First-principles data

formula; symmetry; system; functional; remark; result; expt.
wurtzite CdTe; P6_3mc; (10-10) slab, 4.0 Å thick; SevenNet-0 (machine-learned potential); -; surface energy 0.13 J/m2; -
Al3As2Sb; P3m1; neutral Al-on-As antisite (site 4 of 4), 36-atom cell, from the pure elements; r²SCAN; doubtful: it includes the strain energy of another functional's geometry; formation energy E_f 3.71 eV; -
As1 Cs3 I9 Sb1; P3m1; -; r²SCAN; -; "directionally averaged hole effective mass (harmonic mean) 1.132 m_0; E_mix (ref. Cs3Sb2I9 and Cs3As2I9, both P-3m1) -1.548 meV per atom"; -
Mo1 Te4 W1; P-6m2; neutral W vacancy, 24-atom supercell, elemental reference states; LDA; doubtful: it includes the strain energy of another functional's geometry; formation energy E_f 2.71 eV; -
C1 Ge1 Si4; Imm2; (010) slab, 3.6 Å thick; GGA-PBEsol; -; "mean distance to the closest neighbouring atom 2.075 Å; film thickness (nucleus to nucleus) 5.221 Å; minimum nearest-neighbour distance 1.806 Å"; -
Hg3 Li1; P6_3/mmc; (0001) slab, 4.7 Å thick; optB86b-vdW; -; computed Eg 0.00 eV; bulk Hg3 Li1 (DO_19, P63/mmc): band gap 0 eV (a metal, no gap)
rhombohedral graphite (C); -; isolated sheet, 2L; rev-vdW-DF2; -; "mean distance to the closest neighbouring atom 1.423 Å; thickness d from the bottommost to the topmost atom 3.341 Å; mean spacing of neighbouring layers 3.340 Å"; -
Al1 Ga1 In2 S6; R3; -; SCAN; doubtful: it includes the strain energy of another functional's geometry; E_mix (ref. InGaS3 and InAlS3, both R3c) 1.645 meV per atom; -
LaNdZr2O7; Imma; -; MACE-MPA-0 (machine-learned potential); -; E_mix (ref. Nd2Zr2O7 and La2Zr2O7, both Fd-3m) 0.185 meV per atom; -
Mo3 S8 W1; Pmm2; neutral S antisite on the Mo site (site 3 of 3), 24-atom simulation cell; PBE+D3(BJ); -; "average outward displacement of the defect's nearest neighbors 0.017 Å; largest displacement of a host atom 0.056 Å"; -
Bh CoPt; P-6m2; (11-20) surface, 5.4 Å film; MEAM (force field); -; surface energy 2.33 J/m2; -
Al1 As1 Ga3 In2 Sb5; Cm; -; GGA-PBEsol; -; "calculated density 5.389 g/cm3; mean distance to the closest neighbouring atom 2.624 Å; unit-cell parameter a 16.26 Å; b-axis length 4.355 Å; lattice constant c 10.40 Å; lattice angle β of the conventional cell 105.9 °"; -